Calculated properties

Si0.5Ge0.5(100)(2×1) at 1 ML H coverage (one H on each dimer atom), SiH3Cl adsorbed, cell footprint 1.22 nm² by HSE06-D3(BJ)//r2SCAN+rVV10 (remark: not checked against measurements; one random arrangement of the alloy) -> molecular adsorption energy (negative if bound) -0.41 eV
bare Ru(0001) surface, bis(ethylcyclopentadienyl)ruthenium adsorbed on a full inhibitor layer of (tert-butyl)(dimethylamino)dimethylsilane (bound by SiMe2(tBu)(NMe2) → SiC8H20N* + ½ H2; 1.9 per nm²), less one molecule per cell,, cell footprint 1.57 nm² by rev-vdW-DF2//r2SCAN+rVV10 (remark: not checked against measurements; the inhibitors move aside, over an unknown barrier) -> molecular adsorption energy (negative if bound) -1.40 eV
amorphous SiO2 with 4.1×10¹⁴ OH/cm², Si(NCO)4 adsorbed on a full inhibitor layer of (dimethylamino)trimethylsilane (bound by SiMe3(NMe2) + H* → SiC3H9* + C2H7N; 2.8 per nm²), less one molecule per cell,, cell footprint 1.45 nm² by HSE06-D3(BJ)//r2SCAN+rVV10 (remark: not checked against measurements; one patch of a glass that a learned potential made; the slab has a lower form) -> molecular adsorption energy (negative if bound) -0.92 eV
clean TiN(100) surface, Si2Cl6 adsorbed on a full inhibitor layer of butanethiol (bound by BuSH → C4H9S* + ½ H2; 5.6 per nm²), less one molecule per cell,, cell footprint 1.78 nm² by r2SCAN+rVV10 (remark: not checked against measurements; the reference layer relaxed to a lower form) -> molecular adsorption energy (negative if bound) -0.43 eV
amorphous WO3 surface bearing 4.1 OH groups per square nanometer, a model of the native oxide on W metal, tricarbonyl(cycloheptatriene)molybdenum adsorbed, cell footprint 1.46 nm² by HSE06-D3(BJ)//r2SCAN+rVV10 (remark: not checked against measurements; one patch of a glass that a learned potential made) -> molecular adsorption energy (negative if bound) -0.84 eV
W(110)-(2×1)-O (0.5 ML, threefold hollow sites), MoO2Cl2 adsorbed on a full inhibitor layer of (dimethylamino)trimethylsilane (bound by SiMe3(NMe2) → SiC3H9* + C2H6N*; 1.2 per nm²), less one molecule per cell,, cell footprint 1.70 nm² by optB88-vdW//r2SCAN+rVV10 (remark: not checked against measurements) -> molecular adsorption energy (negative if bound) -1.95 eV
bare a-HfO2, tetrakis(dimethylamido)hafnium adsorbed on a full inhibitor layer of aniline (bound by aniline → C6H6N* + H*; 1.7 per nm²), cell footprint 1.19 nm² by optB88-vdW//r2SCAN+rVV10 (remark: not checked against measurements; one patch of a glass that a learned potential made) -> molecular adsorption energy (negative if bound) -1.85 eV
bare Cu(111) surface, triethylaluminium adsorbed on a full inhibitor layer of butanethiol (bound by BuSH → C4H9S* + ½ H2; 6.1 per nm²), cell footprint 1.48 nm² by optB88-vdW//r2SCAN+rVV10 (remark: not checked against measurements) -> molecular adsorption energy (negative if bound) -0.68 eV
hydroxylated rutile SnO2(110) surface, terminal OH density 4.7 nm⁻² and bridging OH density 4.7 nm⁻², bis(cyclopentadienyl)ruthenium adsorbed, cell footprint 1.29 nm² by r2SCAN+rVV10 (remark: not checked against measurements; an electron probably moves on adsorption; sensitive to the slab's thickness) -> molecular adsorption energy (negative if bound) -0.70 eV
hydroxylated hexagonal La2O3(0001), with 10.0 OH per nm², MoO2Cl2 adsorbed on a full inhibitor layer of butanethiol (bound by BuSH + OH* → C4H9S* + H2O; 5.8 per nm²), 1.20 nm² cell by optB88-vdW//r2SCAN+rVV10 (remark: not checked against measurements; the slab has a lower form; the surface has many forms, and lower ones may exist) -> molecular adsorption energy (negative if bound) -0.38 eV
bare Pt(111) surface, MoO2Cl2 adsorbed on a full inhibitor layer of butylphosphonic acid (bound by BuPO3H2 → PC4H10O3* + ½ H2; 4.8 per nm²), less one molecule per cell,, cell footprint 1.67 nm² by r2SCAN+rVV10 (remark: not checked against measurements; includes a rearrangement of the surface; the reference layer relaxed to a lower form) -> molecular adsorption energy (negative if bound) -1.79 eV
wurtzite CoO(0001) with 5.7 bridging OH per nm² (a model of cobalt's native oxide), bis(tert-butylimido)bis(dimethylamido)molybdenum adsorbed, 1.40 nm² cell by optB88-vdW//r2SCAN+rVV10 (remark: not checked against measurements; this method nearly closes the oxide's gap) -> molecular adsorption energy (negative if bound) -1.81 eV
distorted cubic TaN(100), bare, MoCl5 adsorbed on a full inhibitor layer of (dimethylamino)trimethylsilane (bound by SiMe3(NMe2) → SiC5H14N* + ½ H2; 1.9 per nm²), cell footprint 1.54 nm² by rev-vdW-DF2//r2SCAN+rVV10 (remark: not checked against measurements; its electronic state is in doubt; the ideal slab's distortion is peculiar to this cell) -> molecular adsorption energy (negative if bound) -5.87 eV
bare Mo(110), H2 adsorbed on a full inhibitor layer of iodoethane (bound by EtI → C2H5* + I*; 2.6 per nm²), 1.54 nm² cell by rev-vdW-DF2//r2SCAN+rVV10 (remark: r2SCAN+rVV10 missed its lab check on layers' densities and losses) -> molecular adsorption energy (negative if bound) -0.06 eV
disordered RuO2 layer on Ru(0001), with 3.8 OH per nm² (a model of ruthenium's native oxide), HfCl4 adsorbed on a full inhibitor layer of 3-hexyne (bound by hexyne → C6H10*; 0.6 per nm²), 1.57 nm² cell by rev-vdW-DF2//r2SCAN+rVV10 (remark: not checked against measurements; its electronic state is in doubt; one patch of a glass that a learned potential made) -> molecular adsorption energy (negative if bound) -2.13 eV
β-Si3N4(0001) slab with surface densities of 6.0 nm⁻² for Cl and 6.0 nm⁻² for NH, bis(ethylcyclopentadienyl)ruthenium adsorbed, cell footprint 1.50 nm² by r2SCAN+rVV10 (remark: not checked against measurements) -> molecular adsorption energy (negative if bound) -0.57 eV
amorphous Ta2O5 with 4.7 OH·nm⁻² following the surface reaction O-H* + Mo(C6H6)2 → O-Mo(C6H6)(C6H6·H)*, H2 adsorbed, cell footprint 1.27 nm² by ωB97M-V//r2SCAN+rVV10 (remark: not checked against measurements; one patch of a glass that a learned potential made; the slab has a lower form) -> molecular adsorption energy (negative if bound) -0.09 eV
hydroxylated ZrO2(-111) in the monoclinic phase, with 4.5 bridging OH/nm², tetrakis(dimethylamido)zirconium adsorbed on a full inhibitor layer of butanethiol (bound by BuSH + OH* → C4H9S* + H2O; 3.0 per nm²), less one molecule per cell,, cell footprint 1.33 nm² by ωB97M-V//r2SCAN+rVV10 (remark: not checked against measurements; it binds more strongly between the inhibitors) -> molecular adsorption energy (negative if bound) -1.85 eV
amorphous Al2O3 with 7.2 F per nm², bis(cyclopentadienyl)ruthenium adsorbed, 1.11 nm² cell by optB88-vdW//r2SCAN+rVV10 (remark: not checked against measurements; one patch of a glass that a learned potential made; the slab has a lower form) -> molecular adsorption energy (negative if bound) -1.08 eV
amorphous MoO3 with 4.1 OH per nm² (a model of molybdenum's native oxide), tricarbonyl(trimethylenemethane)ruthenium adsorbed on a full inhibitor layer of aniline (bound by aniline + OH* → C6H6N* + H2O; 2.7 per nm²), less one molecule per cell,, 1.46 nm² cell by rev-vdW-DF2//r2SCAN+rVV10 (remark: not checked against measurements; one patch of a glass that a learned potential made) -> molecular adsorption energy (negative if bound) -0.86 eV